MoSSe, freestanding sheet / WC (remark: doubtful) / electron affinity 3.7 eV